Simulation summary

At the r2SCAN meta-GGA level, cotunnite HfO₂ (+1% axial strain in the [010] direction) shows a longest Hf bond length in the first coordination shell of 2.563 Å and an avg. transverse strain ε_T of -0.237 %.
According to HSE06+D3, triclinic Zr₂HfS₅Te (space group No. 1) ((001) biaxial strain, ε = +2%) has a longest Hf bond length in the first coordination shell of 2.556 Å and a strain along the (001) plane normal of -0.869 %.
According to r2SCAN meta-GGA, monoclinic ordered Hf₀.₂₅Ti₀.₇₅O₂ (space group No. 8) ((100) biaxial strain, ε = +1%) has a longest Hf bond length in the first coordination shell of 2.118 Å and a strain along the (100) plane normal of -1.314 %.
According to r2SCAN meta-GGA, monoclinic V₂TaHfC₄ (space group No. 12) (+3% axial strain in the [100] direction) has a longest Hf bond length in the first coordination shell of 2.267 Å and an avg. transverse strain ε_T of -0.626 %.